Compound  Space group  Theory  Result
Sr2SeAt2  P-3m1  r2SCAN+rVV10 shifted to the HSE06 gap  onset of direct absorption at 1 per μm 3.74 eV; calculated onset above band gap 0.33 eV; onset of direct absorption at 10 per μm 3.98 eV; direct absorption at 589 nm 0.00 per μm; efficiency of an ideal solar cell 0.5 μm thick by direct absorption 0.4 %
monoclinic C15H15BrO3  P2_1, No. 4  r2SCAN+rVV10  electron mass (along b) 3.8 m_e; electron mass (along a) 19 m_e